DFT results

Crystal & System & Method & Remark & Adsorption energy of the intact molecule, negative when bound [eV] \\
\hline
a-HfO$_{2}$ (6.7 OH/nm²) & trimethylindium adsorbed on a full inhibitor layer of (dimethylamino)trimethylsilane (bound by SiMe3(NMe2) + H* → SiC3H9* + C2H7N; 2.5 per nm²), less one molecule per cell,, 1.19 nm² cell & rev-vdW-DF2//r2SCAN+rVV10 & not checked against measurements; one patch of a glass that a learned potential made & -0.92 \\
bare tungsten(110) & isopropoxodimethylaluminium adsorbed on a full inhibitor layer of butanethiol (bound by BuSH → C4H9S* + ½ H2; 6.1 per nm²), less one molecule per cell,, 1.48 nm² cell & rev-vdW-DF2//r2SCAN+rVV10 & not checked against measurements; the reference layer relaxed to a lower form & -0.50 \\
bare TiN(100) surface & bis(ethylcyclopentadienyl)ruthenium adsorbed on a full inhibitor layer of 1-octanethiol (bound by OctSH → C8H17S* + ½ H2; 5.6 per nm²), less one molecule per cell,, 1.78 nm² cell & r2SCAN+rVV10 & not checked against measurements; the reference layer relaxed to a lower form & -0.57 \\
β-Si3N4(0001) with 6.0 Cl and 6.0 NH per nm² & tricarbonyl(2,3-dimethylbutadiene)ruthenium adsorbed, 1.50 nm² cell & optB88-vdW//r2SCAN+rVV10 & not checked against measurements & -0.61 \\
bare Ru(0001) & H2O adsorbed on a full inhibitor layer of 1-octanethiol (bound by OctSH → C8H17S* + ½ H2; 5.7 per nm²), 1.57 nm² cell & rev-vdW-DF2//r2SCAN+rVV10 & r2SCAN+rVV10 missed its lab check on layers' densities and losses & -0.19 \\
bare Cu(111) & bis(ethylcyclopentadienyl)ruthenium adsorbed on a full inhibitor layer of butanoic acid (bound by nPrCOOH → C4H7O2* + ½ H2; 6.1 per nm²), less one molecule per cell,, 1.48 nm² cell & r2SCAN+rVV10 & not checked against measurements; the inhibitors move aside, over an unknown barrier & -0.64 \\
a-SiO$_{2}$ (4.1 OH/nm²) & bis(1-dimethylamino-2-propoxo)copper adsorbed on a full inhibitor layer of (dimethylamino)trimethylsilane (bound by SiMe3(NMe2) + H* → SiC3H9* + C2H7N; 2.8 per nm²), 1.45 nm² cell & rev-vdW-DF2//r2SCAN+rVV10 & not checked against measurements; crowded by its periodic images; one patch of a glass that a learned potential made; the slab has a lower form & -0.61 \\
amorphous Ta2O5 with 4.7 OH per nm² & H2 adsorbed on a full inhibitor layer of ethanol (bound by EtOH + OH* → C2H5O* + H2O; 4.7 per nm²), 1.27 nm² cell & r2SCAN+rVV10 & this method missed its lab check on layers' densities and losses; one patch of a glass that a learned potential made; the slab has a lower form & -0.09 \\
a-Al$_{2}$O$_{3}$ (7.2 OH/nm²) & H2 adsorbed on a full inhibitor layer of 1-octanethiol (bound by OctSH + OH* → C8H17S* + H2O; 4.5 per nm²), 1.11 nm² cell & r2SCAN+rVV10 & this method missed its lab check on layers' densities and losses; one patch of a glass that a learned potential made; the slab has a lower form & -0.05 \\
bare molybdenum(110) & Mo(CO)6 adsorbed on a full inhibitor layer of 3-hexyne (bound by hexyne → C6H9* + ½ H2; 3.3 per nm²), less one molecule per cell,, 1.54 nm² cell & rev-vdW-DF2//r2SCAN+rVV10 & not checked against measurements & -0.34 \\
disordered RuO2 layer on Ru(0001), with 3.8 OH per nm² (a model of ruthenium's native oxide) & H2O adsorbed on a full inhibitor layer of (dimethylamino)trimethylsilane (bound by SiMe3(NMe2) + H* → SiC3H9* + C2H7N; 2.5 per nm²), 1.57 nm² cell & r2SCAN+rVV10 & this method missed its lab check on layers' densities and losses; one patch of a glass that a learned potential made & -0.95 \\